| Crystal | Space group | Functional | Remark | Raman shift of the most intense peak [1/cm] |
|---|---|---|---|---|
| Zn4Ga2O7 | P6_3/mmc | r²SCAN | with a line 71% as strong at 561 cm⁻¹ | 649 |